First-principles data

| Formula | Case | Functional | Remark | Result |
|---|---|---|---|---|
| germanium vacancy close to the interface between SiO2 and Si0.75Ge0.25(110) strained to the Si lattice constant | Si0.75Ge0.25 side of interface 1, d = 4.8 Å, NN = 1 Ge + 3 Si | DFT (r2SCAN) | one site in one model; a nearby site is lower; a lower state of another sort isn't counted; the same calculation in HSE06 missed its lab check | effective correlation energy U (charge +1) 0.06 eV |
| a Si vacancy near the interface of SiO2 on 4H-SiC(11-20) | 0.7 Å into the 4H-SiC from interface 2, at a site bonded to 3 C + 1 O | DFT (r2SCAN) | one site in one model; the defect moves or rebonds away from this site; includes a wider rearrangement of the stack; its rebonding leaves an atom further out short of a bond; a broken-symmetry spin state; the same calculation in HSE06 missed its lab check | effective correlation energy U (charge 0) -0.93 eV; effective correlation energy U (charge -1) 1.00 eV |